Calculated properties

r²SCAN gives Ti at an interstitial site (Tiᵢ) in tetragonal Zn₂SnO₄ (P4₁22) (remark: the guest may have taken a host atom's site) a r_min(Ti–O), charge state q = +4 of 1.89 Å.